DFT results

The band of the scissor of CH2 bonded to C and N (mixed with the scissor of CH2 bonded to two C; 3 modes per cell) at the reacting site after the step O-H* + SiMe3(NC4H8) → O-SiMe2(NC4H8)* + CH4 on hydroxylated α-cristobalite SiO₂(101) (single silanols, 4.9 OH/nm²) (1.6 nm² cell) was studied in r²SCAN+rVV10 (remark: the product may have lower forms), where its share of the named motion in the band equals 64 %.